Q: What does HSE give for an As_Si-V_Ge pair in zinc-blende Si0.5Ge0.5 (alloy in an ordered configuration) (remark: As_Si–v_Ge(0) can rearrange into a lower defect; v_Ge(0) can rearrange into a lower defect)?
A: The pair binding energy (energy cost of separating the pair) for Fermi level at the valence band maximum is 0.77 eV and the pair binding energy (energy cost of separating the pair) for neutral defects is 1.87 eV.

Q: What does PBE0 give for a F_O-H_i pair in cubic scandium oxide?
A: The pair binding energy (energy cost of separating the pair) for F_O (q = +1) + H_i (q = +1) → (F_O-H_i) (q = +2) is -0.17 eV, the pair binding energy (energy cost of separating the pair) for F_O (q = +1) + H_i (q = -1) → (F_O-H_i) (q = 0) is 0.43 eV, the pair binding energy (energy cost of separating the pair) for F_O (q = 0) + H_i (q = -1) → (F_O-H_i) (q = -1) is 0.18 eV and the pair binding energy (energy cost of separating the pair) for F_O (q = -1) + H_i (q = -1) → (F_O-H_i) (q = -2) is -0.04 eV.

Task: estimate the HSE result for a Zn_Ga-V_Sb pair in gallium antimonide-I (remark: v_Sb can rearrange into a lower defect).
Answer: pair binding energy (energy cost of separating the pair) for Fermi level at the valence band maximum 0.82 eV, pair binding energy (energy cost of separating the pair) for Fermi level in the middle of the gap 0.62 eV and pair binding energy (energy cost of separating the pair) for neutral defects 1.13 eV

Q: What does PBE0 give for a Ge_Ga-Ge_Ga pair in monoclinic gallium oxide?
A: The pair binding energy (energy cost of separating the pair) for Ge_Ga (q = +1) + Ge_Ga (q = +1) → (Ge_Ga-Ge_Ga) (q = +2) is -0.34 eV.

Task: estimate the r²SCAN result for a Mg_Ga-Se_As pair in ZB gallium arsenide.
Answer: pair binding energy (energy cost of separating the pair) for Mg_Ga (q = -1) + Se_As (q = +1) → (Mg_Ga-Se_As) (q = 0) 0.66 eV

Task: estimate the HSE result for a N_O-Ti_Hf pair in hafnium silicate (HfSiO4) (space group I41/amd, no. 141) (remark: N_O–Ti_Hf(+5) may not be converged; the host may rearrange around N_O–Ti_Hf(+5); N_O(+5) may not be converged; the host may rearrange around N_O(+5)).
Answer: pair binding energy (energy cost of separating the pair) for Fermi level at the valence band maximum 0.21 eV

Task: estimate the PBE0 result for a Sn_In-F_i pair in IGZO (InGaZnO4) (space group P2/m, no. 10) (alloy in an ordered configuration) (remark: Sn_In–F_i(+2) can rearrange into a lower defect; Sn_In–F_i can rearrange into a lower defect; F_i(+1) can rearrange into a lower defect; F_i can rearrange into a lower defect).
Answer: pair binding energy (energy cost of separating the pair) for Sn_In (q = +1) + F_i (q = +1) → (Sn_In-F_i) (q = +2) -0.60 eV

Q: What does HSE give for Si on Al's site next to a vacancy of N in wurtzite AlN (space group P63mc) (remark: Si_Al–v_N(+4) may not be converged)?
A: The pair binding energy (energy cost of separating the pair) for Si_Al (q = +1) + V_N (q = +3) → (Si_Al-V_N) (q = +4) is -1.61 eV.